Simulation summary

rev-vdW-DF2//r2SCAN+rVV10 gives NH adsorbed on the amorphous SiO2 surface carrying 4.1 OH per square nanometre (coverage 0.69 per nm², reacted: NH2 (with H from the surface, on O)) (remark: the same calculation in r2SCAN+rVV10 missed its lab check; one small patch, and a learned potential made the glass; the surface is metastable, as it has a lower form; other products may be lower) a reactive adsorption energy from the gas (negative if exothermic) of -2.26 eV.

r2SCAN+rVV10 predicts that an isolated slab with 6 metal-atom layers built from bulk P21/c Hf0.5Zr0.5O2 in the (001) orientation (Hf and Zr ordered on alternate planes, bare slab biaxially strained by -3%) (remark: not checked against measurements) has a mean cation–anion bond length in cation layer 1 (numbered from the higher-vacuum-level side) of 2.038 Å, a mean cation–anion bond length in cation layer 2 (numbered from the higher-vacuum-level side) of 2.095 Å, a mean cation–anion bond length in cation layer 3 (numbered from the higher-vacuum-level side) of 2.102 Å, a mean cation–anion bond length in cation layer 4 (numbered from the higher-vacuum-level side) of 2.102 Å, a mean cation–anion bond length in cation layer 5 (numbered from the higher-vacuum-level side) of 2.093 Å and a mean cation–anion bond length in cation layer 6 (numbered from the higher-vacuum-level side) of 2.039 Å.